compound, space group, case, theory, remark, result, experimental value
HfZrO4, Cmmm, "+1.5% biaxial strain in the (100) plane, other dimensions held", PBE0, -, calculated direct band gap 5.942 eV, -
GaSc₂N₃, #71, on the lattice of Sc2AlN3, DFT-HSE06, -, calculated direct band gap 2.841 eV, -
CdLi₂SiSe₂Te₂, #5, -, DFT-PBEsol, -, calculated direct band gap 1.568 eV, -
GaGe₂Sb, #122, at 4.5 GPa, DFT-PBEsol, doubtful: the gap is so narrow that the bands may be crossed or inverted, calculated direct band gap 0.065 eV, -
Al₆GaSb₇, #160, -, GW (G0W0@PBE), -, calculated direct band gap 1.361 eV, -
TaAlCa₂O₆, #225, -, DFT (LDA), -, calculated direct band gap 3.506 eV, -
Sc2S3, C2/m, -0.75% uniaxial strain along [010], WC, -, calculated direct band gap 1.188 eV, unstrained Sc2S3 (Fddd): band gap 2.8 eV
tetragonal zircon bismuth orthovanadate, #141, -, SCAN+rVV10, -, calculated direct band gap 2.802 eV, -
AgHTe, P21/m, on the lattice of NaHTe, DFT-HSE06, -, calculated direct band gap 1.555 eV, -
ordered Cs₀.₅Rb₀.₅NaSe, #99, -, DFT-HSE06, -, calculated direct band gap 2.993 eV; mh* (harmonic average over directions) 1.123 mₑ, -
HfSeH2, R3m, -1.5% biaxial strain in the (0001) plane, DD-r²SCANH, -, calculated direct band gap 1.291 eV, -
Ba2Y2AgAuSe2Te4, Amm2, -, vdW-DF3-opt1, -, calculated direct band gap 1.044 eV, -
KRhS2, P-3m1, -, DFT (LDA), -, calculated direct band gap 1.083 eV, -
Li5NbO5, C2/m, -, CAM-B3LYP, -, calculated direct band gap 8.060 eV, -
ordered AgAlSeTe₀.₅S₀.₅, #1, -, DFT-HSE06, -, calculated direct band gap 2.330 eV, -
Al₃CuN₂S₂, #115, -, DFT-r2SCAN, -, calculated direct band gap 1.264 eV, -
BeHgZn2S4, R3m, +1.5% uniaxial strain along [1-100], DFT-HSE06, -, calculated direct band gap 2.010 eV, -
Li4Se3S, P3m1, +1.8% shear strain between [0001] and [11-20], DD-r²SCANH, -, calculated direct band gap 1.731 eV, -
beta-trisilicon tetranitride, #176, -1.5% uniaxial strain along [11-20], MS1, -, calculated direct band gap 5.171 eV, "unstrained Si3N4 (γ, spinel, Fd-3m): band gap 5.05 eV"
ordered In₀.₇₅Ga₀.₂₅Se, #160, -0.8% uniaxial strain along [11-20], HSE06+D3(BJ), -, calculated direct band gap 1.166 eV; total energy per atom referenced to zero strain 0.378 meV/atom; longitudinal stress in uniaxial tension (+) or compression (−) -0.564 GPa, -
KRb₂TeH, #123, "+3% uniaxial strain along [100], other dimensions held", DD-PBE0, -, calculated direct band gap 4.195 eV, -
WHfO₄, #109, -, HSE12s, doubtful, calculated direct band gap 1.129 eV, -
ZnSiN2, R-3m, +1% uniaxial strain along [0001], TASK, -, calculated direct band gap 4.267 eV, -
Bi₂S₂Te, #12, -0.75% uniaxial strain along [100], PBE0, -, calculated direct band gap 2.322 eV, -
In₂ScN₃, #164, -1.5% biaxial strain in the (0001) plane, vdW-DF3-opt1, -, calculated direct band gap 1.139 eV, -
SnS (tin(II) sulfide), #36, -, DFT-HSE06, -, calculated direct band gap 1.570 eV, "SnS (orthorhombic, Pnma): smallest direct gap 1.3 eV"
ZrTi2Ni3Si3, P3m1, -1.5% biaxial strain in the (0001) plane, DFT-HSE06, -, calculated direct band gap 1.391 eV, -
GaIn₂NaI₄, #10, +1.5% uniaxial strain along [001], TPSSh, -, calculated direct band gap 1.919 eV, -
TiPbLa₂O₆, #148, -, DFT (LDA), -, calculated direct band gap 2.125 eV, -
ordered AgAlTe₀.₅Se₁.₅, #5, -, GW (G0W0@r²SCAN), -, calculated direct band gap 2.357 eV, -
ordered Cs₂Si₀.₅Ge₀.₅S₃, #8, -, MVS, -, calculated direct band gap 3.389 eV, -
ordered Cd₀.₂₅Zn₀.₇₅S₀.₅Se₀.₅, #6, -, DFT-HSE06, -, calculated direct band gap 2.409 eV, -